| Crystal | Symmetry | System | Method | Remark | Result |
|---|---|---|---|---|---|
| indium bismuthide | P4/nmm, #129 | Sn_Bi, 6.25% Sn | PBEsol | - | density of states within about 0.4 eV of the Fermi level 0.382 states/eV per atom |
| Ru2LaSi2 | I4/mmm, #139 | - | PBE | - | density of states within about 0.4 eV of the Fermi level 0.490 states/eV per atom |
| manganese metal | Fm-3m, #225 | Ni_Mn, 1 in 27 | PBEsol | doubtful | density of states within about 0.4 eV of the Fermi level 1.432 states/eV per atom |
| PdPtTe2 | R3m | - | PBE+D3(BJ) | - | density of states within about 0.4 eV of the Fermi level 0.480 states/eV per atom |
| VMoS4 | P-6m2, #187 | - | LDA | - | density of states within about 0.4 eV of the Fermi level 0.365 states/eV per atom; spin polarisation near the Fermi level -9.95 %; largest spin moment on one atom 0.512 μB |
| ordered Hf0.25Ti0.75Si | Pm, #6 | - | AM05 | - | density of states within about 0.4 eV of the Fermi level 0.375 states/eV per atom |
| TaTiSr2O6 | P4/mmm, #123 | Ta_i^{0}, 30-atom cell | rSCAN | - | density of states within about 0.4 eV of the Fermi level 0.255 states/eV per atom |
| Sn3CuO4 | P4mm, #99 | Sb_Sn (site 3 of 3), 1 in 12 | rev-vdW-DF2 | - | density of states within about 0.4 eV of the Fermi level 0.126 states/eV per atom |
| Au5Sn | R32 | Ge substituting for Sn, 1 in 4 | PBE | doubtful | density of states within about 0.4 eV of the Fermi level 0.278 states/eV per atom |
| MoNbS4 | Cm, #8 | - | PBE+D3(BJ) | doubtful | density of states within about 0.4 eV of the Fermi level 0.439 states/eV per atom |
| molybdenum monoarsenide | P63/mmc, #194 | N_i^{0}, 32-atom cell | PBE | - | density of states within about 0.4 eV of the Fermi level 0.465 states/eV per atom |
| Ti5C2N3 | I4/mmm, #139 | W_Ti (next to 1 C and 5 N), 20% W | LDA | - | density of states within about 0.4 eV of the Fermi level 0.413 states/eV per atom |
| CoNi4Si10 | Immm | Cu substituting for Ni (site 1 of 2), 12.5% Cu | PBE+rVV10L | - | density of states within about 0.4 eV of the Fermi level 0.264 states/eV per atom |
| Mo3TaN4 | C2/m, #12 | W_Mo (site 1 of 2), 16.7% W | PBE | - | density of states within about 0.4 eV of the Fermi level 0.421 states/eV per atom |
| TaTiSi4 | Amm2, #38 | Ta_Ti^{0}, 30-atom cell | LDA | - | density of states within about 0.4 eV of the Fermi level 0.433 states/eV per atom |
| TaZr2HfO8 | I-42m, #121 | - | PBE | doubtful | density of states within about 0.4 eV of the Fermi level 0.370 states/eV per atom |